Computed values

We ran rev-vdW-DF2 on CCHC(C)O* + O* -> CCC(C)O* + OH* on Mo (321) (remark: not checked against measurements) and found that its ΔE_rxn (species adsorbed separately) is 0.83 eV.
We ran r2SCAN+rVV10 on the reaction P-O + HF → P-F + H-O of one molecule with one P-O bond in phosphosilicate glass with one P to eight Si (modelled as Si32P4O74) (at one 1.59 Å bond picked for a low product, with the attacked P bonded to 4 O, and the leaving O to 2 P at an angle of 132° to the bond) (remark: this method missed its lab check on reaction energies; the glass is a bond-switching model) and found that its overall reaction energy from the free gas molecule and guest-free glass to the product (negative if downhill) is -0.76 eV.
When the decomposition of SiH₂* into SiH* and H* over the Mo/Si-terminated (110) facet of MoSi₂ in its tetragonal phase is calculated with rev-vdW-DF2 (remark: not checked against measurements), the ΔE_rxn (species adsorbed separately) is 0.09 eV.
We ran RPBE//rev-vdW-DF2 on the surface reaction CH₃CH₂I_ads → CH₂CH₂I_ads + H_ads on Ru(0001) with 5.9 × 10¹⁴ cm⁻² of preadsorbed CH₃ (cell cross-section 1.02 nm^2) (remark: not checked against measurements; an adsorbed state may be short-lived) and found that its ΔE_rxn (species adsorbed separately) is 0.83 eV.
When the reaction H* + H* → H2(g) (recombinative desorption) at the two atoms of one dimer (Si-H and Si-H) on Si(001)-(2×1), bare except at the reaction site (periodic surface cell, 2.36 nm²) is calculated with rev-vdW-DF2//r2SCAN+rVV10 (remark: not checked against measurements), the reaction energy to the separated products is 1.82 eV, the reaction energy ΔE before by-product desorption, products adsorbed is 1.76 eV and the product desorption energy is 0.07 eV.
When the dissociation of adsorbed SiH₂F₂ into adsorbed SiH₂F and F on Ir(211) is calculated with RPBE//rev-vdW-DF2 (remark: not checked against measurements; a pose with a barely broken bond is lower), the ΔE_rxn (species adsorbed separately) is 0.03 eV.
We ran r2SCAN+rVV10 on the reaction O-H* + Hf(NEtMe)4 → O-Hf(NEtMe)3* + HNEtMe (Hf(NEtMe)4 = tetrakis(ethylmethylamido)hafnium) at a full inhibitor layer of (dimethylamino)trimethylsilane (bound by SiMe3(NMe2) + H* → SiC3H9* + C2H7N; 2.8 per nm²) on a-SiO₂ with a surface OH coverage of 4.1 per nm² (simulation cell cross-section 1.45 nm²) (remark: not checked against measurements; one patch of a glass that a learned potential made; the slab has a lower form) and found that its reaction energy with the products still adsorbed, referenced to the separated reactants is 0.69 eV.
When the reaction N-H* + Hf(OiPr)4 → N-Hf(OiPr)3* + iPrOH (Hf(OiPr)4 = tetraisopropoxohafnium) on AlN(0001) with a mixed 3:1 NH₂:NH₃ termination, one group on every top Al atom (simulation cell cross-section 1.00 nm²) is calculated with r2SCAN+rVV10 (remark: not checked against measurements; the polar slab has an unscreened field), the reaction energy with the products still adsorbed, referenced to the separated reactants is -1.63 eV, the ΔE_rxn (separated reactants → separated products) is -1.22 eV and the by-product desorption energy is 0.42 eV.
We ran RPBE//rev-vdW-DF2 on aluminum–ligand bond scission Al(N(CH₃)₂)Cl₂* → AlCl₂* + N(CH₃)₂* on Al/Sc-terminated Al₃Sc(111) (remark: this method puts whole depositions too far uphill) and found that its ΔE_rxn (species adsorbed separately) is 0.28 eV.
We ran rev-vdW-DF2//r2SCAN+rVV10 on the reaction MeSO3H → O3SMe* + H* (by O-H scission; MeSO3H = methanesulfonic acid) on bare Cu(111) (0.88 nm² cell) (remark: not checked against measurements) and found that its E(adsorbed products) − E(separated reactants), with the surface annealed is -1.12 eV.
When the reaction cyclo[C(CH2CH3)(Si)CHCHCHCH]* → (EtCp)* + Si* on Si-terminated CoSi2(111) is calculated with RPBE//rev-vdW-DF2 (remark: not checked against measurements), the ΔE_rxn (species adsorbed separately) is 0.47 eV.
We ran optB88-vdW//rev-vdW-DF2 on the dissociation of adsorbed CHC into adsorbed CH and adsorbed atomic carbon on the Si-terminated (111) surface of C54 TiSi₂ (remark: not checked against measurements; the surface itself rearranges) and found that its ΔE_rxn (species adsorbed separately) is -0.32 eV.
We ran r2SCAN+rVV10//rev-vdW-DF2 on the dissociation of adsorbed NiI into adsorbed Ni and I on Ni(111) (remark: this method puts whole depositions too far uphill) and found that its ΔE_rxn (species adsorbed separately) is 0.02 eV.
When Rh(cyclo-C(CHCH₃)CHCHCHCH)* → Rh* + cyclo-C(CHCH₃)CHCHCHCH* on Rh(211) is calculated with optB88-vdW//rev-vdW-DF2 (remark: this method puts whole depositions too far uphill), the ΔE_rxn (species adsorbed separately) is 0.07 eV.
When cyclo[CH(SiI)CHCHCHCH]* ⟶ cyclo[CH(Si)CHCHCHCH]* + I* on Mo₃Si(110) with Si termination is calculated with optB88-vdW//rev-vdW-DF2 (remark: not checked against measurements), the ΔE_rxn (species adsorbed separately) is 0.00 eV.
We ran RPBE//rev-vdW-DF2 on the reaction Hf(cyclo[CCHCHCHCH])* → Hf* + cyclo[CCHCHCHCH]* on Si-terminated HfSi(210) (axes b < c < a) (remark: this method puts whole depositions too far uphill) and found that its ΔE_rxn (species adsorbed separately) is 1.25 eV.